When an O atom (neighbours Ga at 1.82 Å (which has 4 O), Zn at 1.94 Å (4 O), In at 2.07 Å (4 O); 3.28 Å from the defect) at an O vacancy (charge +1; the missing O was bonded to 2 In and 1 Ga; nearest metals Ga at 1.9 Å, In at 1.9 Å, In at 2.5 Å, Zn at 3.2 Å and In at 3.5 Å) in low-density amorphous InGaZnO4 (5.53 g/cm³) is calculated with r²SCAN (remark: a learned potential made the glass; this form is never the stable one in HSE06), the net s spin on the atom (in its PAW sphere) is 0.004 electrons and the net p spin on the atom (in its PAW sphere) is 0.045 electrons.